Computed values

At the r2SCAN+rVV10 level, KPd2Se3 (R-3m) shows a hole mass (in the ab plane) of 1.8 m_e and a hole mass (along c) of 1.7 m_e.

According to r2SCAN+rVV10, monoclinic Br₂Se₂Th (C2/m, #12) has a hole mass (along [101]) of 0.81 m_e and a hole mass (along [10−1]) of 4.8 m_e.

At the r²SCAN level, TiPN3 (P-1) shows a hole mass (at 9° from b) of 0.67 m_e, a hole mass (at 10° from a) of 1.6 m_e and a hole mass (at 8° from the normal to the ab plane) of 3.7 m_e.

According to r2SCAN+U, monoclinic Ge₂LiMnO₆ (C2/c, #15) has a hole mass (at 8° from a) of 3.8 m_e, a hole mass (along b) of 5.9 m_e and a hole mass (at 8° from the normal to the ab plane) of 22 m_e.

At the r²SCAN level, monoclinic NaS₄SiTb (P2₁/m, #11) shows a hole mass (along b) of 0.41 m_e, a hole mass (at 6° from the normal to the ab plane) of 2.7 m_e and a hole mass (at 6° from a) of 3.8 m_e.

At the r2SCAN+rVV10 level, monoclinic La₂Rb₂Se₆U (C2/m, #12) shows a hole mass (along b) of 33 m_e.

At the r²SCAN level, orthorhombic CsH₅Si (Imma, #74) shows a hole mass (along c) of 1.3 m_e, a hole mass (along b) of 1.6 m_e and a hole mass (along a) of 2.3 m_e.

At the r2SCAN+rVV10 level, triclinic BeCl₃Na (P1̄, #2) shows a hole mass (at 7° from [011]) of 2.0 m_e, a hole mass (at 7° from the normal to the bc plane) of 5.1 m_e and a hole mass (at 4° from [01−1]) of 23 m_e.

According to r2SCAN+U, MnNbVO6 (P21/m) has a hole mass (along c) of 10 m_e and a hole mass (along b) of 16 m_e.

At the r2SCAN+rVV10 level, monoclinic AtAuK₂ (P2₁/m, #11) shows a hole mass (at 15° from the normal to the bc plane) of 1.0 m_e, a hole mass (at 15° from c) of 2.1 m_e and a hole mass (along b) of 2.7 m_e.

At the r²SCAN level, trigonal CdGeO₆Te (P3̄1c, #163) shows a hole mass (in the ab plane) of 6.1 m_e and a hole mass (along c) of 3.0 m_e.

At the r2SCAN+rVV10 level, Rb2LaUSe4 (P2/m) shows a hole mass (along a) of 1.3 m_e and a hole mass (along b) of 5.1 m_e.